DFT results

When an adlayer of MoCp on Mo/Si-terminated tetragonal MoSi2(110) (lateral cell area: 1.25 nm²) is calculated with r²SCAN+rVV10//rev-vdW-DF2 (remark: not checked against measurements; lies above a mixture of thinner and denser layers in rev-vdW-DF2), the integral formation energy per adsorbate at 1.6 nm⁻², Mo(s)/CH4(g)/H2(g) references is 5.40 eV.